First-principles data

W<sub>4</sub>S<sub>7</sub>Se (space group P3m1), (0001)-plane biaxial strain: +1%; PET-MAD-S 1.6+D3(BJ) (machine-learned potential); strain energy per atom: 3.555 meV atom⁻¹; mean in-plane normal stress in the tension-positive convention: 3.106 GPa
antifluorite Na<sub>2</sub>Se, +2% [001] uniaxial strain; MACE-MPA-0 (machine-learned potential); strain energy per atom: 1.314 meV atom⁻¹; uniaxial stress σ (positive in tension): 0.787 GPa
AgMg<sub>2</sub>GaSe<sub>4</sub> (space group Pmn2<sub>1</sub>), (010)-plane biaxial strain: +1.2%; CHGNet 0.3.0 (machine-learned potential); strain energy per atom: 0.875 meV atom⁻¹; mean in-plane normal stress in the tension-positive convention: 0.480 GPa
marcasite-type OsP2 (space group Pnnm), -1% uniaxial strain along [100]; MACE-MPA-0 (machine-learned potential); strain energy per atom: 1.333 meV atom⁻¹; uniaxial stress σ (positive in tension): -2.864 GPa
forsterite (Mg<sub>2</sub>SiO<sub>4</sub>) (space group Pnma), +0.8% [100] uniaxial strain; rigid-ion Morse (force field); strain energy per atom: 0.295 meV atom⁻¹; uniaxial stress σ (positive in tension): 1.099 GPa
Ba<sub>2</sub>ZrTiO<sub>6</sub> (space group Fm-3m), -1.2% [001] uniaxial strain; SevenNet-0+D3(BJ) (machine-learned potential); strain energy per atom: 1.568 meV atom⁻¹; uniaxial stress σ (positive in tension): -3.038 GPa
In<sub>3</sub>GaSe<sub>2</sub>S<sub>2</sub> (space group P3m1), -3% (0001) biaxial strain, out-of-plane dimension fixed; r2SCAN+rVV10; strain energy per atom: 18.06 meV atom⁻¹; mean in-plane normal stress in the tension-positive convention: -3.766 GPa
Y<sub>4</sub>MgZnS<sub>8</sub> (space group F-43m), [111] axis strained by +1.5%, remaining dimensions unchanged; r²SCAN; strain energy per atom: 1.824 meV atom⁻¹; uniaxial stress σ (positive in tension): 1.684 GPa